At the HSE06 on r²SCAN geometries level, an O atom (bonded to 1 In, 2 Ga and 1 Zn at 1.83 to 2.24 Å) in amorphous InGaZnO4 with a low mass density of 5.53 g cm⁻³ (melt-quench model no. 2, without defects) (remark: such values missed their lab check; a learned potential made the glass) shows a quadrupole coupling C_Q of ¹⁷O of -3.25 MHz.